crystal  case  method  remark  lowest zone-center optical phonon frequency of the 20-atom cell without LO-TO splitting [cm^-1]  frequency of the hardest optical Γ mode in the 20-atom cell with no LO-TO correction [cm^-1]
perovskite-type SrTiO3 co-doped on the Ti sublattice with 1 Mg and 1 W per 4 formula units  lowest in energy of the arrangements tried, relaxed to σ_ij = 0, P-1 space group  PBEsol  not checked against measurements  34  852